First-principles data

compound	symmetry	method	remark	alloy formation enthalpy from the Amm2 parent compounds Cd₄SSe₃ and Hg₄SSe₃ [meV/atom]
orthorhombic Cd₃HgSSe₃	Amm2, orthorhombic	LDA	doubtful: it includes the strain energy of another functional's geometry	5.590
orthorhombic Cd₂Hg₂SSe₃	Amm2, orthorhombic	PBEsol+D3(BJ)	doubtful: it includes the strain energy of another functional's geometry	4.162